Calculated properties

| Formula | Space group | Theory | Electronic density of states near the Fermi level (within about 0.2 eV) [states/eV per atom] |
|---|---|---|---|
| Sn₂SiGe₃ | No. 156 | PBEsol+SOC | 0.060 |